reaction Si(OH)3-OSi(CH3)3 + HF2⁻ (aqueous Si–O cleavage, cluster model for silylated oxides or low-k films), 3 added explicit waters, c(etchant) = 1 mol/L, along the associative path by ωB97M-V/C-PCM//B3LYP-D4 (remark: this method missed its lab check; the change with temperature is unreliable) -> log10 of the Eyring rate per bond in s⁻¹ (80 °C, 1 mol/L of etchant) -2.1